Calculated properties

Within ωB97M-V/SMD//B3LYP-D4, the intermediate in the aqueous cleavage of the Si-F bond of Si(OH)3-F by acid hydrolysis with H3O⁺ (1 further explicit water, etchant at 1 mol/L, associative path; at this point: adduct) is found to have a Si-F Wiberg bond order (bond to the leaving group) of 0.55, an intrinsic atomic orbital charge on the central Si of 1.97 e and an intrinsic atomic orbital charge on the leaving F of -0.62 e.